{"compound": "Ru_Cu at the (112)[1-10] symmetric tilt grain boundary in θ-CuAl2", "system": "A = 0.83 nm² per solute", "method": "RPBE", "remark": "not checked against measurements", "solute binding energy at the most stable site relative to a substitutional site in bulk CuAl2, negative if bound [eV]": -0.82}